CoAgRu6 (P2/m)
functional: DFT-PBEsol
heat of formation: 0.3 eV/atom